Formula & Space group & Functional & Result \\
\hline
Zr6RuPt & I4/mmm & r²SCAN & unscreened Drude plasma frequency ħω_p 3.83 eV; lowest bare plasma energy over all polarisations 3.13 eV; first (lowest) plasmon energy 16.11 eV; Q$_{LSP}$ (−ε′/ε″) at 633 nm 0.27; percentage of solar radiation absorbed by an opaque slab 37 %; VLT (10 nm film) 20 % \\
cubic PdAgAu$_2$ & #225 & r²SCAN & unscreened Drude plasma frequency ħω_p 6.80 eV; Q$_{LSP}$ (−ε′/ε″) at 633 nm 0.53; percentage of solar radiation absorbed by an opaque slab 32 %; VLT (10 nm film) 33 %; average interband contribution to Im(ε) in the 800–2500 nm range 22 \\
Ti2ZnGa & Fm-3m & r²SCAN & unscreened Drude plasma frequency ħω_p 3.33 eV; first (lowest) plasmon energy 15.48 eV; Q$_{LSP}$ (−ε′/ε″) at 633 nm 0.09; percentage of solar radiation absorbed by an opaque slab 47 %; VLT (10 nm film) 25 %; average interband contribution to Im(ε) in the 800–2500 nm range 24 \\
tetragonal PaCuP$_2$ & #139 & r²SCAN & unscreened Drude plasma frequency ħω_p 2.95 eV; lowest bare plasma energy over all polarisations 1.32 eV; first (lowest) plasmon energy 17.96 eV; percentage of solar radiation absorbed by an opaque slab 48 %; VLT (10 nm film) 18 %; spectral width of the hyperbolic regime 0.00 eV \\